Computed values

Rb2LuGaBr5Cl (P1) was studied in LDA (remark: doubtful: it includes the strain energy of another functional's geometry), where its mixing enthalpy with respect to R-3 Rb₂LuGaBr₆ and R-3 Rb₂LuGaCl₆ equals -3.284 meV per atom.